DFT results

ThNF (thorium nitride fluoride) (space group No. 166) by optPBE-vdW => lowest optical phonon at the zone centre (negative if imaginary) 96.18 cm⁻¹